When a (001)-oriented surface of tetragonal Cd1 Mg2 Te5 Zn2 (space group I-4m2) (outermost layer half a plane of Zn, subsurface Te and Mg and, on the other side, outermost layer half a plane of Zn, subsurface Te and Cd) is calculated with r²SCAN+rVV10, the mean surface energy is 0.47 J/m² and the mean tensile surface stress averaged over directions is -0.2 N/m. When a (001)-oriented surface of tetragonal In2 Sn1 Ti5 (space group I4/mmm) (outermost layer 2 In, subsurface 2 Ti and, on the other side, outermost layer 2 Ti, subsurface TiSn) is calculated with DFT-r2SCAN, the mean surface energy is 1.80 J/m² and the mean tensile surface stress averaged over directions is 1.3 N/m. When a (102)-oriented surface of orthorhombic Fe1 Si1 Ti1 (space group Amm2) (outermost layer FeSi, subsurface Ti and, on the other side, outermost layer 2 Si, subsurface 2 Ti) is calculated with DFT-r2SCAN, the mean surface energy is 2.24 J/m² and the mean tensile surface stress averaged over directions is 1.2 N/m. When the (101) surface of In2BiAs (space group I-42d) (ending in half a plane of Bi over In) is calculated with r²SCAN+rVV10, the mean surface energy is 0.64 J/m² and the mean tensile surface stress averaged over directions is 1.0 N/m.